DFT results

Compound, Space group, Case, Method, Result
Ag3In, I4/mmm, "(100) surface plane, film thickness 6.2 Å", DFT-HSE06, density of states within about 0.2 eV of the Fermi energy 0.249 states/eV per atom
Y4PtSe2S, P2/m, -, mBEEF, density of states within about 0.4 eV of the Fermi energy 0.550 states/eV per atom
TaNi2P2, P-3m1, "(11-20) surface plane, film thickness 14.6 Å", DFT-HSE06, density of states within about 0.2 eV of the Fermi energy 0.351 states/eV per atom
TaMo2S6, Cm, "sheet, 1 layer", HSE06+D3(BJ), density of states within about 0.2 eV of the Fermi energy 0.197 states/eV per atom